4H-silicon carbide, Sc–Be defect pair (Sc_Si–Be_Si), 4H polytype, charge -2, spin 1/2, on the hexagonal site of Si and the quasi-cubic site of Si, about Cs symmetry, nucleus: C with 3 Si at 1.84 Å and 1 Be at 1.87 Å, 2.93 Å from the atom with the most spin, mean of 2 alike by DFT-HSE06 -> ¹³C Fermi contact term a 14.4 MHz, b(¹³C) (where A∥ = a + 2b) 3.61 MHz, ∫(ρ↑ − ρ↓) dV over the atom's Voronoi cell 0.033 electrons, Ns↑ − Ns↓ in the atom's PAW sphere 0.003 electrons, PAW-sphere p spin population of the atom 0.019 electrons
carbon (C) (Fd3̄m), H–Be defect pair (Hᵢ–Be_C), charge 0, spin 1/2, about Cs symmetry, nucleus: C with 3 C at 1.50 to 1.51 Å, 1 H at 1.65 Å and 1 Be at 1.80 Å, with the most spin by DD-PBE0 on HSE06 geometries (remark: probably depends on the cell's size) -> ¹³C Fermi contact term a 51.0 MHz, b(¹³C) (where A∥ = a + 2b) 31.7 MHz, ∫(ρ↑ − ρ↓) dV over the atom's Voronoi cell 0.243 electrons